Simulation summary

Task: estimate the rev-vdW-DF2 result for surface-bound cyclo[CH(SiH₃)CHCHCHCH] on Si-terminated TiSi₂(111) in the C54 structure (remark: some starts fell apart, so it may be short-lived).
Answer: nearest-neighbor distance from adsorbate Si to surface Si 2.85 angstrom, closest Si(ads)–Ti(surf) contact 2.92 angstrom, closest H(ads)–Ti(surf) contact 1.89 angstrom, d_max(Si-H) within the adsorbate 1.61 angstrom, internal Si-C bond length of the adsorbate 1.94 angstrom and d_max(C-C) within the adsorbate 1.49 angstrom

Task: estimate the DD-RSH-CAM result for interstitial W (Wᵢ) in zinc-blende GeSi (remark: a lower state may be missing; spin-orbit coupling matters here, and is left out; less sure for a partly filled d or f shell; this method missed its lab check).
Answer: (0/1+) thermodynamic transition level above the valence band edge 0.27 eV and (0/1+) thermodynamic transition level below the conduction band edge 0.74 eV

Q: What does r2SCAN+rVV10 give for the reaction O-H* + Ru(dmbd)(CO)3 → O-Ru(CO)3(dmbd·H)* (Ru(dmbd)(CO)3 = tricarbonyl(2,3-dimethylbutadiene)ruthenium) at a full inhibitor layer of (dimethylamino)trimethylsilane (bound by SiMe3(NMe2) + H* → SiC3H9* + C2H7N; 2.8 per nm²) on amorphous SiO₂ film surface with an areal OH density of 4.1/nm² (1.45 nm² supercell) (remark: one patch of a glass that a learned potential made; the slab has a lower form)?
A: The length of the reacting H–C bond in the transition-state structure is 1.46 angstrom, the length of the reacting Ru–O bond in the transition-state structure is 2.21 angstrom, the length of the reacting O–H bond in the transition-state structure is 1.26 angstrom and the length of the reacting Ru–C bond in the transition-state structure is 2.29 angstrom.

Q: What does r2SCAN+rVV10 give for TiCl4 adsorbed on fluorinated hexagonal La2O3(0001), with 15.0 F per nm² (undissociated, 0.83 molecules/nm²) (remark: not checked against measurements; one of several forms of this termination; the surface is metastable, as it has a lower form)?
A: The energy of adsorption, negative when adsorption is favorable is -0.99 eV.

Q: What does harmonic transition-state theory on r2SCAN+rVV10//rev-vdW-DF2 give for the decomposition of adsorbed Si₃H₈ to adsorbed SiH₃SiH₂SiH₂ and adsorbed H on silicon-terminated tetragonal MoSi₂(112) with 16.9 extra silicon atoms preadsorbed per square nanometer (surface cell area 1.24 nm²) (remark: the same calculation in rev-vdW-DF2 missed its lab check on clean surfaces' barriers; the surface itself rearranges; the layer rearranges into a lower form than its reference; the layer has a lower arrangement that the search missed; counts from the reactant's rearranged layer)?
A: The log₁₀ of the forward rate constant kf (s⁻¹) at 200 °C is 6.3, the log₁₀ of the forward rate constant kf (s⁻¹) at 300 °C is 7.3, the log₁₀ of the forward rate constant kf (s⁻¹) at 400 °C is 7.9 and the log10 of the backward rate constant in site⁻¹ s⁻¹ at 300 °C and unit coverages is -5.3.

Q: What does HSE06 give for regular Ga-O bonding site near the all-amorphous interface of HfO₂ on InGaZn₄O₇ (2.1 Å into the amorphous InGaZn4O7 from interface 1, total charge 0, reaction: Ga-O + H2 → Ga-H + H-O) (remark: one path at one site in one model; not checked against measurements)?
A: The formation energy of the initial state from the neutral site and gas-phase H₂ is 1.16 eV and the ETS relative to neutral site + H₂(g) is 1.43 eV.

Q: What does r2SCAN + spin-orbit coupling + Boltzmann transport with a constant mean free path give for antiperovskite BPbSc₃ (r2SCAN-relaxed structure) (remark: the same calculation in r2SCAN missed its lab check; the mean Hall coefficient's sign depends on the scattering that is assumed)?
A: The weak-field ordinary Hall coefficient at 295 K is 4.96 ×10⁻¹⁰ m³/C.

Q: What does r2SCAN+rVV10 give for an epitaxial Ta film lattice-matched in plane to bare W-terminated WC(0001)?
A: The algebraically smaller principal coherency strain vs the film's own bcc (110) (tensile positive, compressive negative) is -11.8 %, the higher principal in-plane strain of the film from lattice mismatch, relative to its own bcc (110) (tensile > 0) is 8.1 % and the in-plane misfit strain with respect to fcc (111) of the same atomic volume (positive in tension) is -0.9 %.

Task: estimate the LAK + Landauer transport result for the Σ27 (552)[1-10] symmetric tilt grain boundary in fcc Rh (remark: the same calculation in r2SCAN missed its lab check).
Answer: specific resistance 0.427 fΩ m², R̄ 49.5 % and Landauer conductance per unit cross-sectional area 1.159 ×10¹⁵ S/m²

Task: estimate the PBEsol on r2SCAN geometries result for Co migration by the interstitial mechanism in NbC (Fm-3m) (remark: not checked against measurements; the ideal crystal is unstable in this method; sensitive to the numerical settings).
Answer: 3D migration barrier 2.52 eV and dissolution energy of Co at the rate-limiting saddle point (reference: bulk cobalt) 6.21 eV

Q: What does PBEsol + Boltzmann transport give for MnP-type NiSi(010) with one adsorbed Ru atom per cell (114 Å² surface cell) (remark: the same calculation in r2SCAN missed its lab check on pure metals)?
A: The diffuse scattering fraction 1 - p (0 for specular scattering) is 0.718, the Δρ·d per surface, thick-film limit, averaged over current directions is 15.60 μΩ cm nm, the dρ/d(1/t) per surface in the thick-film limit, J ∥ [100] is 11.52 μΩ cm nm, the dρ/d(1/t) per surface in the thick-film limit, J ∥ [001] is 19.67 μΩ cm nm, the non-specular (diffuse) scattering cross section per defect is 36.9 Å² and the surface-defect resistivity increase times thickness, referred to the clean surface, per 1 nm⁻² of defects is 8.02 μΩ cm nm.

Task: estimate the r2SCAN result for a-In-Zn-O (In:Zn = 5:1) containing an O_i defect (charge 0, as a peroxide ion, with O bonded to In at 2.12 Å, In at 2.19 Å, and O bonded to In at 2.18 Å, In at 2.42 Å) (remark: a learned potential made the glass).
Answer: O–O bond length 1.481 angstrom, highest harmonic wavenumber of the defect with the host atoms frozen 886 1/cm and average net Bader charge on that O -0.72 e

Q: What does LAK on r2SCAN geometries give for an O atom (bonded to 2 In and 2 Zn at 1.96 to 2.25 Å) in low-density amorphous structure of InGaZnO₄ at 5.53 grams per cubic centimetre (defect-free, melt-quenched sample 6) (remark: such values missed their lab check; a learned potential made the glass; the sign means little, as η is near 1)?
A: The oxygen-17 quadrupolar coupling C_Q is -1.81 MHz.

Q: What does B2GP-PLYP-D3(BJ)//ωB97X-D3(BJ) give for O-atom loss on electron ionization of gaseous SeOF₂ (products: SeF₂⁺ + O + 2 e⁻) (remark: not checked against measurements)?
A: The thermodynamic threshold (T = 0 K) is 14.29 eV.

Task: estimate the RPBE on rescaled rev-vdW-DF2 geometries result for O in place of one Si atom in the top plane of the Si/Ti-terminated TiSi(210) surface (axes b < c < a) (remark: the same calculation in rev-vdW-DF2 missed its lab check on pure metals).
Answer: substitution energy of O for Si (O referenced to gas-phase H₂O minus H₂, Si to solid Si) 0.17 eV and energy of segregation from the corresponding site 5.0 Å deep to this site (negative if favorable) -0.86 eV

Q: What does r2SCAN on r2SCAN+rVV10 geometries give for reacted HCl (split into Cl (with no bond to the surface) and H (on O)) on hydroxylated MgO(111) (13.1 bridging OH/nm²) (at a coverage of 1.09/nm²) (remark: other products may be lower)?
A: The adsorbate-induced VL shift vs. the surface before adsorption is 2.34 eV.

Q: What does rev-vdW-DF2 give for the elementary step CH₃CH* + * → CH₃C* + H* on Mo₃Si(110) with Si termination (remark: not checked against measurements)?
A: The reaction energy for separately adsorbed reactants and products is 0.23 eV.

Q: What does PBE0-D3(BJ)//ωB97X-D3(BJ) give for the gas-phase dissociation AlCl2(PH3) → AlCl2 + PH3 (remark: not checked against measurements)?
A: The bond dissociation energy (BDE) at 0 K is 0.62 eV.

Task: estimate the RPBE result for diffusion of the interstitial C along the Σ5 (310)[001] symmetric tilt grain boundary in L12 Al3Sc (remark: not checked against measurements).
Answer: defect formation energy at the boundary minus that of the same defect in bulk Al₃Sc -0.74 eV

Q: What does transition-state theory on r2SCAN+rVV10 give for the reaction Ru(tmm)(CO)3 → Ru(tmm)(CO)2* + CO* (Ru(tmm)(CO)3 = tricarbonyl(trimethylenemethane)ruthenium) on bare Mo(110) (1.12 nm² cell, gas at 10 Pa) (remark: this method missed its lab check on sticking probabilities; a lower path may exist; the adsorbed molecule has a nearly broken bond)?
A: The log10 of the frequency factor for reaction of the adsorbed molecule in s⁻¹ at 250 °C is 13.5 and the lg(k/s⁻¹) for the reaction starting from the adsorbed state, 250 °C is 9.7.

Task: estimate the PBE0-D3(BJ)//ωB97X-D3(BJ) result for dissociative electron attachment to gas-phase NbS₂ yielding NbS⁻ + S (remark: not checked against measurements; a ground state's spin is unsure).
Answer: thermodynamic threshold (T = 0 K) 3.81 eV

Task: estimate the r2SCAN-D4//PBE0-D3(BJ) result for the gas-phase reaction InMe2(dmp) + NH3 → InMe2(NH2) + NMe2Pr (dmp: 3-dimethylaminopropyl) (remark: not checked against measurements; the barrier from the reactants' complex may be much higher).
Answer: single-step enthalpy barrier at 298 K from separated reactants 92.7 kJ/mol

Task: estimate the RPBE on r2SCAN geometries result for W on Ta's site in amorphous Ni50Ta50 (mean over sites) (remark: not checked against measurements; a learned potential made the glass; only 2 sites gave a value; sites were chosen for an easy hop of the host's atom).
Answer: vacancy binding energy, Eb, with a neighbouring Ta vacancy (positive if attractive) -0.40 eV and vacancy exchange barrier with a neighboring Ta vacancy 0.51 eV

Task: estimate the TASK result for a Si vacancy with added H near the interface of SiO2 on the polar faces of 4H-SiC (distance from interface 1 3.2 Å, within 4H-SiC, (0001) Si-face in contact with SiO₂) (remark: one site in one model; shallow levels aren't counted; the passivant doesn't stay bonded at the defect; the defect moves or rebonds away from this site; a broken-symmetry spin state).
Answer: equilibrium charge state for EF = E_VBM of 4H-SiC 3 e and thermodynamically stable charge state with the Fermi level at the 4H-SiC CBM -3 e